Computed values

Within HSE, a-SiO2/a-InGaZnO4 interface with a nearby oxygen vacancy (1.2 Å into the a-InGaZnO4 from interface 2) (remark: one site in one model; the glass itself may hold the carrier; includes a wider rearrangement of the stack; a lower structure may be missing; this method missed its lab check) is found to have a +2/0 trap level above the valence band edge of amorphous InGaZnO4 of 2.13 eV.
Within r²SCAN, N on O's site with added F near the interface of amorphous Al2O3 on amorphous InGaZnO4 (6.5 Å into the amorphous InGaZnO4 from interface 1) (remark: one site in one model; one charge is only metastable; the glass itself may hold the carrier; includes a wider rearrangement of the stack; its depth differs with its charge; the same calculation in HSE06 missed its lab check) is found to have a +3/+2 trap level above the valence band edge of amorphous InGaZnO4 of 1.89 eV.